| compound | system | theory | ZPE correction to the activation energy from the adsorbed state [eV] | ΔE_ZPE of the transition state vs. separated reactants [eV] | vibrational zero-point term in the energy of co-adsorption of both unreacted molecules [eV] | change in zero-point energy from isolated reactants to isolated products [eV] |
|---|---|---|---|---|---|---|
| bare α-quartz SiO2(0001), closed by siloxane bridges | etch step (*O)2SiF2 + HF(g) + H2O(g) → (*O)SiF3 + *OH + H2O(g) (HF breaking the Si-O back bond, with H2O as the proton's relay; once the site has reacted with 2 HF), 1.44 nm² cell | r2SCAN+rVV10 | 0.04 | 0.21 | 0.16 | 0.09 |